DFT results

- ZnPd₂Ba₂(111̄) surface (C2/c): r2SCAN E_surf 0.5 J/m^2
- CaZnSi5As (P-3m1): r2SCAN crystal density 3.20 g/cm3, energy above the lowest-energy combination of other phases 78 meV/atom, atomisation energy per atom 4.01 eV/atom
- CoRhO₄H₂(401̄) surface (Cm), no spin: r²SCAN+rVV10 E_surf 1.1 J/m^2
- Al₆AcBaH (Pm): r2SCAN formation energy -0.4 eV/atom